{"compound": "thiourea (CH4N2S) phase VI", "system": "under 6 GPa pressure", "method": "HISS", "calculated smallest direct gap [eV]": 4.551, "directionally averaged hole effective mass (harmonic mean) [m₀]": 1.284}
{"compound": "GdAu2Pb", "space_group": "Fm-3m", "method": "PET-OMat-S (machine-learned potential)", "remark": "without LO-TO splitting", "ω_max(Γ) [cm⁻¹]": 96}
{"compound": "HfZrSn2As2", "space_group": "Ima2", "method": "r²SCAN", "V/N [Å³/atom]": 21.6}
{"compound": "V2NbCo3", "space_group": "P4/mmm", "method": "HSE", "remark": "doubtful: it relaxed to a cell whose proportions differ from the given one's by over 8%", "polycrystalline shear wave velocity [km/s]": 3.594, "θ_D from elastic constants [K]": 503.6}